Calculated properties

gallium selenide (P63/mmc, No. 194), +3% (11-20) biaxial strain / DFT (PBE) / lattice constant a: 3.907 Å / unit-cell parameter c: 6.970 Å / density: 5.492 g cm⁻³ / mean nearest-neighbour distance: 2.816 Å / smallest first-neighbour distance of gallium: 2.816 Å / longest Ga–neighbour distance in the first coordination sphere: 2.858 Å; vs lab value: unstrained GaSe (hexagonal (lamellar)): density = 5.01 g/cm³